According to r²SCAN, Os₂LuSi₂ (space group I4/mmm, no. 139) (+1.5% biaxial strain in the (100) plane) has a DOS within ~0.2 eV of EF of 0.567 states/eV per atom, a strain energy per atom of 7.178 meV atom⁻¹ and an avg. in-plane stress (+ = tension) of 4.593 GPa.
At the r²SCAN level, KH₂N (space group I-4, no. 82) shows an average electron effective mass of 0.59 m_0.